DFT results

Task: estimate the optB86b-vdW result for H-WTe₂ (one layer) over a polar α-In₂Se₃-prototype Ga₂S₃ monolayer (1×1 on 1×1 cells, the polar layer strained to fit, the polar layer's dipole towards H-WTe2, which lies on its fourfold side) (remark: not checked against measurements).
Answer: ΔV (vacuum above minus vacuum below) 1.487 V

Task: estimate the DFT (r2SCAN) result for an H atom (neighbours Zn at 1.72 Å (which has 3 O), In at 1.91 Å (3 O); nearest O at 2.70 and 2.79 Å) at an O vacancy holding one H (charge 0; as H on metal; the missing O was bonded to 1 In, 1 Ga and 1 Zn; nearest metals In at 1.5 Å, Ga at 1.8 Å, Zn at 2.2 Å, Zn at 3.4 Å and Zn at 3.5 Å) in low-density amorphous InGaZnO₄ (5.24 g/cm³) (remark: a learned potential made the glass; this form is never the stable one in HSE06).
Answer: integrated s spin density within the atom's PAW sphere 0.089 electrons

Q: What does TASK on r2SCAN geometries give for MgZnO₂ (Pmc2₁) with Ga replacing 3.12% of the Zn atoms, a dopant density of 6.6×10²⁰ cm⁻³ (chemically ordered alloy, periodic neutral impurities, r2SCAN lattice of the undoped host, spin-orbit coupling neglected) (remark: the same calculation in HSE06 missed its lab check)?
A: The theoretical energy gap change of the dopant-free host with an equal number of excess electrons in a homogeneous neutralizing background is -0.048 eV, the blue shift of the absorption edge of the undoped host at the same electron concentration in jellium is 0.652 eV, the electron optical effective mass (undoped host, same electron concentration, jellium background) is 0.456 m_0 and the unscreened Drude plasma energy with the dopants replaced by jellium at the same free-electron density is 1.41 eV.

Task: estimate the TASK on r2SCAN geometries result for F-43m SiGe with [Mn_Ge] = 1.5×10²¹ cm⁻³ (6.25% of Ge sites) (chemically ordered alloy, periodic neutral impurities, r2SCAN lattice of the undoped host, spin-orbit coupling neglected) (remark: not checked against measurements; its carriers are neither clearly free nor bound).
Answer: net magnetic moment per dopant 3 μB, on-site magnetic moment of manganese 3.76 μB and contribution of Mn's neighbours to the magnetic moment -0.45 μB

Q: What does DFT (r2SCAN) give for GB diffusion of Ru in the Σ5 (210)[001] symmetric tilt GB of fcc Rh (remark: this method missed its lab check)?
A: The Ru_Rh–V_Rh pair migration barrier along [1-20] is 1.44 eV, the barrier to ruthenium migration by an interstitial or interstitialcy mechanism along [001] is 0.93 eV and the barrier to ruthenium migration by an interstitial or interstitialcy mechanism along [1-20] is 1.15 eV.

Task: estimate the r2SCAN+rVV10 result for a short-circuited Rh(111)/Hf₀.₅Zr₀.₅O₂(111)/Rh(111) capacitor with the film in the ferroelectric Pca2_1 phase (6 cation planes thick, ordered alloy, fcc Rh strained to fit the film, abrupt single-domain model, polarization counted from cubic fluorite, with 1/2 H added for each outermost cation at its top interface, polarized away from the top interface) (remark: not checked against measurements).
Answer: top-contact Schottky barrier for electrons minus that of the stoichiometric contact 0.11 eV

Task: estimate the r2SCAN+rVV10 result for a lone Cu adatom on biaxially stretched single-layer WSe₂ (3% tensile strain).
Answer: nearest-neighbour distance to Se at the saddle point for the most facile hop 2.38 Å, Δz from the clean surface's topmost atom, at the saddle point of the hop with the lowest activation energy 1.66 Å, Bader charge at the transition state of the lowest-barrier hop 0.21 e and adatom local spin magnetic moment, magnitude, by Hirshfeld analysis at the saddle of the minimum-barrier hop 0.43 μB

Task: estimate the r2SCAN+rVV10 on rescaled PBEsol geometries result for the solute Ag on the (110) surface of wolfram [#229] (surface: vicinal (5 4 -1) (no reconstruction), step-edge direction: [1-11], terrace width: 11.6 Å, coverage: 1 Ag per 8.2 Å of step, reference: Ag substituted for top-layer W at mid-terrace) (remark: not checked against measurements).
Answer: substitutional site energy at a step-edge W position -0.54 eV, site energy for substitution of a top-layer W atom at the foot of the step 0.95 eV, relative energy of the step-bound adatom configuration (additional W atom taken at the bulk energy per atom) -0.95 eV and terrace adatom site energy E_site (bulk reference for the extra host W atom) -0.56 eV

Q: What does r2SCAN+rVV10 give for Sb_{Ge} in ordered GeSe₀.₂₅S₀.₇₅ [#2] (ordered alloy, Wyckoff position 2i, coordinated by 3 S at an average distance of 2.44 Å)?
A: The r_min(Sb–S), charge state q = -1 is 2.56 Å and the magnitude of the Sb displacement from its lattice site for defect charge -1 is 0.74 Å.

Q: What does rev-vdW-DF2//r2SCAN+rVV10 give for the etch step *NH2 + *NH → *N + NH3(g) (NH3 forming from NH2 and a neighbouring NH; once the site has reacted with 3 HBr) on clean TiN(100) surface (1.16 nm² supercell) (remark: not checked against measurements; a higher saddle may lie on the way; its electronic state is in doubt; the initial surface may have a lower form; the reference surface relaxed to a lower form; the saddle covers only a later part of the step; the saddle covers only part of the step)?
A: The reverse activation barrier relative to the adsorbed products is 1.58 eV.

Task: estimate the DFT (PBEsol) result for Mg/W-codoped HfO₂ in the antipolar Pbca phase, 6.25 cation% Mg and 6.25 cation% W (zero external stress, random alloy modelled by one Hf₂₈Mg₂W₂O₆₄ SQS) (remark: not checked against measurements).
Answer: energy above the polar orthorhombic phase (Pca2_1) -10.9 meV per formula unit

Task: estimate the r2SCAN ΔSCF result for an O atom (neighbours Ga at 1.81 Å (which has 4 O), Zn at 1.92 Å (4 O), Zn at 1.97 Å (4 O); 2.63 Å from the defect) at an O vacancy (charge +2; the missing O was bonded to 2 Ga and 2 Zn; nearest metals Ga at 2.0 Å, Zn at 2.4 Å, Ga at 2.8 Å, Zn at 2.9 Å and Zn at 3.3 Å) in amorphous oxide with a metal composition of In:Ga:Zn = 1:4:1 (remark: not checked against measurements; a learned potential made the glass; without the cell's charged background, about 0.2 eV higher per unit of positive charge).
Answer: O 1s core-level shift (CLS) from the mean O binding energy in the pristine film -0.15 eV

Q: What does DFT (r2SCAN) give for Se on O's site in wurtzite BeO [P63mc] (remark: may be far off, from a poor partition)?
A: The selenium Bader net charge at a total defect charge of -2 is -1.60 e.

Q: What does hybrid DFT (HSE06) give for Mo_{Ti} in rhombohedral barium metatitanate (remark: this charge state isn't settled)?
A: The r_min(Mo–O), charge state q = -4 is 2.09 Å and the magnitude of the Mo displacement from its lattice site for defect charge -4 is 0.18 Å.

Task: estimate the PBEsol on r2SCAN geometries result for vacancy-mediated migration of potassium in Ru₂Al₃ [#139] (Al sublattice, paired with V_Al, rich limits at the elemental references or the onset of spontaneous vacancy formation, other compounds not considered) (remark: the same calculation in r2SCAN missed its lab check; an upper bound; diffusion in real samples may be far faster).
Answer: activation energy of diffusion with equilibrium vacancies, Ru-rich 2.97 eV and activation energy of diffusion with equilibrium vacancies, Al-rich 4.09 eV

Q: What does HSE06-D3(BJ)//r2SCAN+rVV10 give for the etch step *AsH2 + *AsH → *As + AsH3(g) (AsH3 forming from AsH2 and a neighbouring AsH; once the site has reacted with 3 HBr) on clean InAs(110) surface (1.57 nm² supercell) (remark: not checked against measurements; other bonds change too; the initial surface may have a lower form)?
A: The ΔE_rxn (separated products, best site found) is 0.68 eV.

Q: What does DFT (PBEsol) give for Ni at the Σ9 symmetric tilt grain boundary with [1-10] tilt axis and (114) habit plane in fcc Cu (areal solute density 1/1.08 nm⁻²) (remark: the same calculation in r2SCAN missed its lab check)?
A: The E_seg at the most favorable segregation site, relative to a substitutional site in bulk Cu (negative if bound) is 0.01 eV.

Task: estimate the DFT (r2SCAN) result for vacancy-mediated migration of iridium in OsAl [#221] (replacing osmium, with an osmium-site vacancy as its partner).
Answer: Bader charge of Ir in the lowest-energy configuration -2.55 e, magnetic moment of the iridium atom in the minimum-energy configuration 0 μB, defect-induced volume change upon relaxation, lowest-energy state -2.1 Å^3, minimum Ir-Al distance in the ground state 2.60 Å and minimum Ir-Os distance in the ground state 2.99 Å

Q: What does HSE06 on r2SCAN geometries give for a Zn atom (bonded to 4 O at 1.92 to 2.14 Å) in amorphous In-Ga-Zn oxide (In:Ga:Zn = 3:2:1) (defect-free, quenched sample 3) (remark: such values missed their lab check; a learned potential made the glass)?
A: The ⁶⁷Zn quadrupolar coupling constant C_Q is 25.1 MHz.

Task: estimate the PW6B95-D3(BJ)//ωB97X-D3(BJ) result for the reaction of PtF₆ with N₂H₄ to form Pt(NH₂NH)F₅ and HF in the gas phase (remark: the same calculation in ωB97M-V missed its lab check on activation energies; strong spin-orbit coupling is left out).
Answer: TS enthalpy relative to isolated reactants (triplet surface, T = 298 K) -191.2 kJ mol⁻¹

Q: What does DFT (r2SCAN) give for Ag_{In} in cubic diindium trioxide (In site with 6 O ligands, mean bond length 2.18 Å, net spin moment 1 μB when the charge is +1 and 0 μB when it is 0, metastable geometry at charge 0) (remark: a lower electronic state was found; from an extrapolated curve; such barriers missed their lab check, and real ones can be far lower)?
A: The ΔEb for electron capture, q = +1 (classical, from potential energy curves along the configuration coordinate) is 0.01 eV.

Task: estimate the DFT (r2SCAN) result for a free-standing 0.97 nm diameter [10-10] nanowire of tantalum disilicide [#180] (wire stoichiometry Ta₁₄Si₂₈, 42 atoms in the 1D unit cell, temperature 300 K, axial current flow) (remark: not checked against measurements; partly reconstructed from the ideal cut).
Answer: conductance in the ballistic limit 3.06 G₀, Sharvin conductance per unit cross section GSh/A 0.324 ×10¹⁵ S/m², (G_bal/A)/(G_bal/A)_bulk 0.911 and conductivity relative to bulk at the same constant relaxation time 0.491

Task: estimate the r2SCAN+rVV10 result for a C atom (in C9H17N2Zr; bonded to 3 H and N; one of 4 alike) of the adsorbed product of the step O-H* + ZrCp(NMe2)3 → O-Zr(C5H5)(NMe2)2* + HNMe2 on Ge(100)(2×1) with 0.5 ML OH and 0.5 ML H paired on each dimer, with OH confined to one side of the row (areal coverage of 0.78 per square nanometer) (remark: the product may have lower forms).
Answer: bond length d(C-H) 1.10 Å, bond length d(C-N) 1.45 Å and height h above the top non-H atom of the adsorbate-free slab 0.9 Å

Q: What does ωB97M-V//ωB97X-D3(BJ) give for the ligand-exchange reaction SiH₃N(CH₃)₂(g) + In(CH₃)₃(g) → SiH₂(CH₃)(N(CH₃)₂)(g) + InH(CH₃)₂(g) (remark: not checked against measurements)?
A: The ΔH_rxn at 298 K is -28.8 kJ mol⁻¹, the ΔG_rxn (100 °C, 1 bar) is -22.9 kJ mol⁻¹, the ΔG_rxn (200 °C, 1 bar) is -21.6 kJ mol⁻¹, the ΔG_rxn (300 °C, 1 bar) is -20.3 kJ mol⁻¹ and the ΔG_rxn (400 °C, 1 bar) is -19.1 kJ mol⁻¹.

Q: What does PBEsol ΔSCF on r2SCAN+rVV10 geometries give for an N atom (in C8H25N4Sn; bonded to 2 C and Sn, and to Hf of the surface) of reacted Sn(NMe2)4 (turned into C8H25N4Sn (with H from the slab, on Hf and N)) on monoclinic HfO₂(001) after amination, with bridge-bonded NH₂ at 3.8 nm⁻² and bridge-bonded OH at 3.8 nm⁻² (areal coverage of 0.95 per square nanometer) (remark: its lab check passed, but had no case like this; the surface is metastable, as it has a lower form; other products may be lower)?
A: The binding energy Eb of the nitrogen 1s level with respect to the vacuum level of the surface without adsorbates (calibrated to one measured line) is 402.53 eV.

Q: What does PBE0-D3(BJ)//ωB97X-D3(BJ) give for gaseous MoCp(CO) (name: carbonyl(cyclopentadienyl)molybdenum) (remark: a ground state's spin is unsure)?
A: The adiabatic electron affinity is 0.77 eV.

Task: estimate the r2SCAN molecular dynamics result for the recoil ejection of GeF from the surface of fluorinated rutile GeO2(110), with 5.6 terminal F and 5.6 bridging F per nm² (single trajectory, E_recoil = 18.0 eV, GeF with its bridging ligands kicked collectively along the outward normal, 4 Ge–O + 1 Ge–F + 1 F–Ge bonds to the surface, Ge depth 1.96 Å below the top atom, cell area 1.07 nm², 0 K).
Answer: ΔE_pot at 8.77 fs 2.47 eV, ΔE_pot at 18.69 fs 4.49 eV, ΔE_pot at 30.06 fs 7.34 eV, ΔE_pot at 42.26 fs 9.45 eV, ΔE_pot at 57.77 fs 10.76 eV and ΔE_pot at 79.45 fs 12.46 eV

Q: What does DFT (r2SCAN) give for H in place of O in the a-HfO₂ stack between TiN(001) electrodes (1.8 Å from the outermost atomic plane of the electrode at interface 1, coordinated by 2 Hf and 1 Ti, 8.6×10¹³ cm⁻²) (remark: one site in one model)?
A: The ΔN_Bader of the electrode due to the defect (positive for electrons gained) is 0.49, the shortest bond length of the H atom, to Ti is 1.920 Å and the Bader effective charge of the H atom (negative = electrons gained) is -0.64 e.

Task: estimate the DFT (PBEsol) result for the band of the antisymmetric deformation of CH3 bonded to Al (4 modes per cell) at the reacting site after the step O-SiMe3* + AlMe3 → O-AlMe2* + SiMe4 (earlier: SiMe3(NMe2) binds at O-H and loses NMe2 as HNMe2) on α-cristobalite SiO2(101) with 4.9 single silanols per nm² (1.6 nm² cell) (remark: not checked against measurements; the product may have lower forms).
Answer: IIR per cell (E ⊥ surface) 3.0 km/mol

Task: estimate the r2SCAN ΔSCF on r2SCAN+rVV10 geometries result for a C atom (in C6H5CoO; bonded to H, 2 C and Co; one of 5 alike) of the adsorbed product of the step CoCp(CO)2 → Co(C5H5)(CO)* + CO* on bare Mo(110) (coverage 0.89 per nm²) (remark: not checked against measurements; the product may have lower forms).
Answer: initial-state part of the C 1s shift (relative to C bonded to H, 2 C and Co in gaseous CoCp(CO)2, after adding the adsorbate-free surface's work function) 0.55 eV

Task: estimate the r2SCAN+rVV10//rev-vdW-DF2 result for the surface reaction CH₂CHCH₂O_ads → CH₂CHCHO_ads + H_ads on single-crystal Ni(111) (remark: not checked against measurements).
Answer: surface reaction energy ΔE, each adsorbate in its own cell -0.29 eV

Task: estimate the RPBE result for diffusion of the O interstitial or interstitialcy along the Σ13 (31-40) twin boundary in WC-type TaN (remark: not checked against measurements).
Answer: migration energy barrier in the [0001] direction 2.13 eV, migration energy barrier in the [5-720] direction 6.20 eV, migration barrier along the easiest direction, referenced to bulk -1.63 eV and migration barrier in the easiest direction minus the bulk's, plus the segregation energy -5.00 eV